compound & symmetry & case & theory & remark & result \\
\hline
interfacial Sn in the Ir(111)/Ta-TaN(0001) coincidence interface (Ta-terminated TaN, WC structure type) & - & most stable site, one solute atom per 1.02 nm², matched at 16:13 surface cells, rotated by 13.9°, TaN strained by 2.7% and 2.7% & DFT (r2SCAN) & an idealized interface, with no sites tried inside the TaN & d$_{min}$(Sn-Ir) at the Sn solute 2.74 Å; net Bader charge of the Sn solute 1.08 e; Voronoi atomic volume of segregated Sn 15.6 Å3 \\
a-In-Zn-O (cation ratio In:Zn = 1:2) & - & Zn atom (bonded to 4 O; 2.89 Å from the defect) at an O vacancy (charge 0; the missing O was bonded to 2 In and 1 Zn; nearest metals In at 1.6 Å, Zn at 1.6 Å, In at 2.1 Å, Zn at 2.9 Å and Zn at 3.2 Å) & HSE06 on r2SCAN geometries & such values missed their lab check; a learned potential made the glass & ⁶⁷Zn C_Q -20.3 MHz \\
GaAs & - & interstitial B (B$_{\mathrm{i}}$), charge -1 & DFT (r2SCAN) & - & on-site IFC of B (softest axis) 11.4 eV/Å²; on-site IFC of B (intermediate axis) 14.8 eV/Å²; maximum principal value of the onsite force-constant tensor Φ$_{ii}$ of the boron atom 16.6 eV/Å² \\
CoSi$_{2}$ & #225 & random distribution of Pd on the Co sublattice, 2.9 per 100 lattice sites, or 9% of the Co sites, atoms at rest, averaged over directions & r2SCAN + Kubo-Greenwood on PBEsol geometries & the extrapolation to zero broadening is over 20% unsure & residual resistivity ρ$_{0}$ 7.6 μΩ·cm; residual resistivity per unit defect concentration 2.6 μΩ cm per % of sites \\
monoclinic HfO$_{2}$ & - & Ba-on-Hf substitution complexed with a W-on-Hf substitution (BaHf–WHf), in its lowest form at each charge & DFT (r2SCAN) & not checked against measurements & relaxation volume of the defect with charge 0 17.1 Å3; rate of change of formation energy with (001) in-plane biaxial tensile strain at charge 0 -254 meV/%; strain derivative of the defect formation energy under uniaxial tension along [100], charge state 0 -120 meV/% \\
CF$_{2}$ on clean B3 (zinc-blende) ZnS(110) & - & coverage 0.82 per nm², intact & RPBE-D3//r2SCAN+rVV10 & the same calculation in r2SCAN+rVV10 missed its lab check; a bond of the surface opens & energy of adsorption, negative when adsorption is favorable -0.70 eV \\
Cu2O & Pn-3m & interstitial Ar, in the lowest form on its migration path & DFT (PBEsol) & depends on the cell's size; not checked against measurements & algebraically smallest eigenvalue of P$_{ij}$, the elastic dipole tensor, in the 0 charge state (positive if the crystal expands) 14.0 eV; intermediate eigenvalue of the elastic dipole tensor in charge state 0 (positive for lattice expansion) 15.4 eV; elastic dipole tensor, max. principal value (q = 0, > 0 for expansion) 16.7 eV \\
free-standing (001) slab of polar orthorhombic (Pca21) Hf$_{0.5}$Zr$_{0.5}$O$_{2}$ with 6 cation layers & - & polar axis c, Hf and Zr in alternate planes, 1×2 cell, with 2 × (OH⁻ added on the positive face and H⁺ added on the negative face), doped with 1 N for O and 1 F for O per 53 Å² cell, dopants in the outermost cation layer at the polarization's positive face & r2SCAN on r2SCAN+rVV10 geometries & not checked against measurements; includes a lasting rearrangement of the host; sensitive to the arrangement of H & doping-induced change in the vacuum level difference (positive polar surface minus negative polar surface) -0.52 eV \\
bare Ru(0001) & - & band of the skeletal bend at C bonded to O, Ru and W (mixed with the skeletal bend at W bonded to four C and four Ru; the lower in wavenumber of 2 such; one mode per cell) at the reacting site after the step W(CO)5* → W(CO)4* + CO* (earlier: W(CO)6 dissociates at its bond to CO), 1.0 nm² cell & DFT (PBEsol) & not checked against measurements; the product may have lower forms & IR intensity per cell with the field normal to the surface 0.0 km/mol \\
H-covered Si(110) with one adatom bound to each topmost Si & - & etch step (*Si)(*SiH)Si(OH)2 + HF(g) → (*SiH)SiF(OH)2 + *SiH (HF breaking the Si-Si back bond; once the site has reacted with 1 H2O), 1.25 nm² cell & HSE06-D3(BJ)//r2SCAN+rVV10 & its k-points omit Γ, so the gap may be too wide & calculated electronic band gap of the thin slab prior to the step, with surface states included 2.48 eV; HOMO level of the slab before the etch step (E$_{vac}$ = 0) -5.43 eV; lowest unoccupied level of the slab relative to the vacuum level before reaction -2.95 eV; calculated thin-slab energy gap at the reaction saddle point, taking surface states into account 2.33 eV; calculated E$_{gap}$ (thin slab, incl. surface states, products adsorbed) 2.55 eV \\
an O vacancy near the interface of HfO2/SiO2 on Si(110) & - & 2.0 Å into the amorphous SiO2 from interface 3, the second interface of SiO2 with HfO2, total charge +1, reaction: H in the O vacancy → the vacancy + H on a nearby anion & HSE06 + transition-state theory with a kT/h prefactor & one path at one site in one model; the products have a lower arrangement; not checked against measurements & log10(k$_{rev}$/s⁻¹) with zero-point energy correction at 125 °C 9.0; log10(k$_{rev}$/s⁻¹) with zero-point energy correction at 400 °C 10.8 \\
monoclinic Ga$_{2}$O$_{3}$ & - & Be-on-Ga substitution complexed with an In-on-Ga substitution (BeGa–InGa), charge +1, spin 1, on the Ga site with 4 O at a mean 1.84 Å and the Ga site with 6 O at a mean 2.00 Å, about C1 symmetry & PBEsol on HSE06 geometries & - & spin population summed over all Be atoms -0.01 electrons; spin population summed over all Ga atoms -0.03 electrons; spin population summed over all In atoms 0.00 electrons; spin population summed over all O atoms 2.04 electrons \\
the gas-phase insertion Pt(MeCp)(CH3)3 + SiHCl → Pt(SiHClCH3)(MeCp)(CH3)2 & - & - & PBE0-D3(BJ)//ωB97X-D3(BJ) & the same calculation in ωB97M-V missed its lab check on activation energies & ΔH‡(298 K) relative to separated reactants on the singlet surface -13.1 kJ/mol \\
α-cristobalite SiO$_{2}$(101) slab bearing 4.9 single silanols (≡Si-OH) per square nanometer of surface & - & loss peak (mostly the O-H stretch of hydrogen-bonded OH bonded to Si) in the infrared difference spectrum (after less before, reacting groups only, field normal to the surface, 20 cm-1 line width) of the step O-HfCl(OH)2* + H2O → O-Hf(OH)3* + HCl (earlier: HfCl4 binds at O-H and loses Cl as HCl, then H2O replaces the grafted group's Cl with OH, releasing HCl (twice)), 1.6 nm² cell & r2SCAN+rVV10 & not checked against measurements; the product may have lower forms & IR intensity loss per cell (equivalent single line of the same peak height) 180 km/mol \\
amorphous phase of In-Ga-Zn-O with 2:1:1 cation stoichiometry & - & Zn atom (bonded to 4 O; 2.65 Å from the defect) at an O vacancy with one H 3.1 Å away (charge -1; as H on metal; the missing O was bonded to 1 Ga and 2 Zn; the metals nearest to the vacant site are Zn at 1.6 Å, Ga at 1.6 Å, Zn at 2.2 Å, Zn at 2.6 Å and In at 3.3 Å) & DFT (r2SCAN) & not checked against measurements; a learned potential made the glass; the structure isn't a minimum in HSE06; it may ionize in a larger cell; metals trap two of the electrons, and in HSE06 such forms are almost never as stable as charge +1; without the cell's charged background, about 0.2 eV higher per unit of positive charge; with the core hole its sign may differ & initial-state Zn 1s core-level binding energy shift relative to the Zn average in the defect-free film -0.10 eV; ΔE$_{B}$(Zn 1s, initial state) with respect to the same site in the defect-free cell 0.20 eV \\
SiH$_{3}$N(CH$_{3}$)$_{2}$* dissociation to SiH$_{2}$N(CH$_{3}$)$_{2}$* and H* on C$_{6}$H$_{6}$-precovered (1.7 nm⁻²), Si-terminated C54-TiSi$_{2}$(111) & - & 1.82 nm² cell & harmonic transition-state theory on optB88-vdW//rev-vdW-DF2 & the same calculation in rev-vdW-DF2 missed its lab check on clean surfaces' barriers; any barrier to entering the layer is left out; may be too fast, as any rise to the separated fragments isn't counted & log10 of the reactive uptake coefficient at 300 °C, excluding site blocking by the layer 0.0 \\
vacancy-compensated HfO$_{2}$:Y (space group Pca21, 12.5 at.% Y on a cation basis, 3.12% of O sites empty, dopants filling neighboring cation planes ⊥ c in turn) & - & stress-free, Hf28Y4O62 cell, uniform polarization reversal with the polar and spacer layers swapping roles & r2SCAN+rVV10 & not checked against measurements; a more distorted form of the stress-free polar phase is lower & polarization switching barrier 36.6 meV per formula unit; energy of the switched state referenced to the as-built state, dopants staying on the same sites 20.6 meV per formula unit; half of the polarisation reversal 2P_s along the c-axis 43.1 μC/cm2 \\
rutile TiO2 & P42/mnm & Al on Ti's site next to interstitial H, charge +1, spin 1/2, about C1 symmetry & hybrid DFT (HSE06) & - & spin population summed over all Al atoms -0.01 electrons; spin population summed over all H atoms 0.00 electrons; spin population summed over all O atoms 1.05 electrons; spin population summed over all Ti atoms -0.05 electrons \\
pristine ($\bar{1}$11) facet of m-ZrO$_{2}$ & - & Cl atom (bonded to Si, and to Zr of the surface; one of 2 alike) of intact adsorbed SiCl4, coverage 0.75 per nm² & r2SCAN ΔSCF on r2SCAN+rVV10 geometries & not checked against measurements; at best metastable, as a reacted form is lower & chemical shift ΔE$_{b}$ of the chlorine 2p3/2 binding energy relative to chlorine bonded to silicon in SiCl$_{4}$ vapour -2.44 eV; initial-state contribution to the Cl 2p3/2 core-level shift relative to Cl bonded to Si in gas-phase SiCl$_{4}$ -0.81 eV; core-hole screening part of the Cl 2p3/2 CLS relative to Cl bonded to Si in an isolated SiCl$_{4}$ molecule -1.63 eV \\
transition state of the gas-phase ligand exchange SiH(N(CH3)2)3 + AlCl3 → SiCl(N(CH3)2)3 + AlHCl2 & - & singlet path & ωB97X-D3(BJ) & - & absolute frequency of the imaginary mode 136 1/cm; internuclear distance R(Si–Al) of the additional bond between the two reactant fragments 3.00 Å; order of the additional silicon-aluminum bond between the two reacting species from Mayer analysis 0.12; Hirshfeld partial charge summed over the first reactant's atoms 0.20 e \\
Al2O3 on GaN(0001) & - & Ga atom (bonded to 3 N at 1.99 to 2.05 Å; 1.8 Å from the defect's centre; 0.6 Å into the GaN from the interface at the Ga face (0001) of GaN) at an O vacancy (charge 0; 1.1 Å into the amorphous Al2O3 from the interface at the Ga face (0001) of GaN) in a stack & HSE06 ΔSCF & atoms' shifts narrowly missed their lab check; one small model of the interface; the glass has partly ordered & Ga 2p core-level shift (CLS) from the mean binding energy inside the GaN in the absence of the defect -0.14 eV \\
pristine α-Al$_{2}$O$_{3}$(1$\bar{1}$02) & - & ordered monolayer of the amine C12H27N (R-NH2 → RNH2*, R = dodecyl) & BEEF-vdW on rev-vdW-DF2 geometries & not checked against measurements; a small difference, which magnifies errors & differential reaction energy per molecule from 2.74 to 4.11 molecules/nm² (negative = favorable) -1.9 eV \\
an extra Bi atom in amorphous MoN & - & relaxed from the largest voids, mean over sites & DFT (r2SCAN) & a learned potential made the glass & Bi Bader charge in the transition state for the lowest-barrier migration hop 0.43 e; Bader volume of Bi at the saddle point of the lowest-barrier hop 22.5 Å3; local magnetic moment of Bi at the transition state of the lowest-barrier jump 0 Bohr magnetons; distance from Bi to its nearest atom at the easiest hop's saddle 2.44 Å \\
Ti-O scission by HO$_{2}$⁻(aq) (no O-O scission in the anion, TiO$_{2}$ modeled as the cluster Ti(OH)$_{3}$-OTi(OH)$_{3}$) & - & 3 further explicit waters, etchant at 1 mol/L, a path on which the metal first binds the new group & ωB97M-V/C-PCM//B3LYP-D4 & this method missed its lab check; includes the metal's uptake of water; the metal may hold too few waters; forms with a further bridge, which can be much lower, were left out & Gibbs free energy of the first transition state (Ti-O bond formation) relative to the separated reactants at 25 °C -49.7 kJ/mol; free energy of intermediate 1 (bond not yet cleaved, new ligand other than water bound to the metal) at 25 °C with respect to the separated reactants -54.7 kJ/mol; free energy of the hydrogen-transfer transition state TS2 with respect to the isolated reactants at 25 °C -45.0 kJ/mol \\
CHCHC on the Al-terminated (110) surface of D0₂₃ ZrAl$_{3}$ & - & - & rev-vdW-DF2 & - & shortest C–Al bond length between adsorbate and surface 2.05 Å; shortest C–Zr bond length between adsorbate and surface 2.27 Å; max. C-C bond length (adsorbate) 1.43 Å; C–H bond length in the adsorbate 1.10 Å \\
a-In-Ga-O (cation ratio In:Ga = 3:1) & - & O atom (bonded to 3 In; 2.76 Å from the defect) at an O vacancy with one H 2.6 Å away (charge -1; as H on metal; the missing O was bonded to 3 In; the metals nearest to the vacant site are In at 1.6 Å, In at 2.2 Å, In at 2.5 Å, In at 2.8 Å and Ga at 3.0 Å) & HSE06 on r2SCAN geometries & such values missed their lab check; a learned potential made the glass; it may ionize in a larger cell; metals trap two of the electrons, and in HSE06 such forms are almost never as stable as charge +1 & ¹⁷O NMR quadrupolar coupling parameter C_Q 5.60 MHz \\
MgF2 & P42/mnm & rutile-type structure, in tension along [001], other stresses relaxed & DFT (r2SCAN) & past the first instability in r2SCAN & true axial stress σ$_{t}$ under 20% tensile strain 21.8 GPa; true axial stress σ$_{t}$ under 22.5% tensile strain 22.8 GPa; true axial stress σ$_{t}$ under 25% tensile strain 23.6 GPa; true axial stress σ$_{t}$ under 27.5% tensile strain 24.0 GPa; true axial stress σ$_{t}$ under 30% tensile strain 24.3 GPa; true axial stress σ$_{t}$ under 32.5% tensile strain 24.4 GPa \\
the reaction HCOOH* → HCO* + OH* on Ir(111) precovered with 1.9 hfac per nm² & - & 1.61 nm² cell, hfac: hexafluoroacetylacetonate & rev-vdW-DF2 & - & length of the breaking C-O bond in the transition state 1.96 Å; ν‡ (magnitude of the imaginary frequency, fixed slab) 244 1/cm; net QTAIM charge on the adsorbate in the transition state -0.51 e; zero-point energy correction to the forward activation energy -0.05 eV \\
the gas-phase dissociation HfCl3(hmds) → HfCl2(hmds) + Cl & - & hmds: bis(trimethylsilyl)amido & r2SCAN-D4//ωB97X-D3(BJ) & not checked against measurements & bond dissociation energy (BDE) at 0 K 5.23 eV \\
(OH + H)/AlN(10$\bar{1}$0) at full coverage (one OH atop each surface Al, one H atop each surface N) & - & band of the umbrella of CH3 bonded to Si (3 modes per cell) at the reacting site after the step O-H* + SiMe3(NMe2) → O-SiMe3* + HNMe2, 0.9 nm² cell & r2SCAN+rVV10 & the product may have lower forms & harmonic wavenumber of the lowest mode in the band 1251 1/cm; max. harmonic freq. in the band 1267 1/cm; harmonic vibrational wavenumber for light polarised along the surface normal 1266 1/cm; harmonic frequency for in-plane polarization 1253 1/cm \\
vacant O site in amorphous Ga–Zn oxide (Ga:Zn = 1:5) & - & 150-atom sample no. 6 & HSE06 (relaxed in HSE06) & a learned potential made the glass; not checked against measurements; corrected for the glass's own relaxation & long-range migration enthalpy E$_{m}$ from the ground-state site, q = +2 1.64 eV \\
Si-N bond breaking by 2 HF (aqueous, Si3N4 cluster model Si(NHSiH$_{3}$)F$_{2}$-NHSiH$_{3}$) & - & 3 further explicit waters, etchant at 1 mol/L, its parts already together, associative path & LC-ωPBE-D3(BJ)/SMD//B3LYP-D4 & this method missed its lab check; in ωB97M-V/SMD it lies below a neighboring minimum, so is no barrier from that side & free energy of the hydrogen-transfer transition state TS2 with respect to the isolated reactants at 25 °C 16.7 kJ/mol; G$_{rel}$ of the 3rd TS (H transfer, T = 25 °C, zero at separated reactants) 11.7 kJ/mol; TS4 Gibbs free energy w.r.t. reactants at infinite separation (Si–O bond making, 25 °C) 21.9 kJ/mol \\